Simulation summary

compound, symmetry, theory, bulk modulus [GPa]
Cu₇V₆O₁₉, "P1̄, triclinic", r2SCAN+U, 134
ZrTi4N, C2/c, r²SCAN, 135